First-principles data

MgY2Pd3Al4 in P-4m2, Pt at the Pd position (Pt_Pd) (8-fold site), 1 in 12 | GGA-PBEsol | energy of substitution -0.6 eV
LiSc2RuO6 in P21/c, Ca at the Sc position (Ca_Sc), 1 in 8 | r²SCAN+D3(BJ) (remark: not the ground state; doubtful: it includes the strain energy of another functional's geometry) | energy of substitution 3.0 eV